Calculated properties

With PBEsol, we obtain for Sr5PdCd4 (P4/m) a magnetization M of 0.00 μ_B/atom.
Calculations on Ag₂Sr (Imma) with phonons alone in PBEsol, at 300 K yield an electron mean free path λ (300 K) of 20.4 nm.